Mg$_4$Sb$_2$Te (R$\bar{3}$m, no. 166), temperature: 300, bands: hse06, carriers: electrons, doping: 19
functional: r2SCAN's bands fitted to HSE06's (with spin-orbit coupling)
HSE06+SOC band gap of the bands used: 0.53 eV

Ga3PTe3 (Cc)
functional: DFT (r2SCAN)
compression modulus: 41 GPa

K3La2AsS2 (R-3m)
functional: DFT (r2SCAN)
heat of formation: -1.6 eV per atom

Ca3VO4 (Pm-3m), temperature: 300
functional: r2SCAN+U
remark: without scattering by spins
phonon thermal conductivity κ$_{ph}$ in the direction where it is highest, from the Boltzmann equation with r2SCAN+U at 300 K: 17.11 W/(m K)
average lattice thermal conductivity of the isotopically pure crystal at 300 K (BTE, r2SCAN+U): 17.28 W/(m K)
lattice thermal conductivity along the a axis at 300 K from the Boltzmann transport equation with r2SCAN+U: 17.11 W/(m K)
b-axis κ$_L$ at 300 K from the phonon BTE with r2SCAN+U: 17.11 W/(m K)
phonon thermal conductivity in the c direction at 300 K from the BTE with r2SCAN+U force constants: 17.11 W/(m K)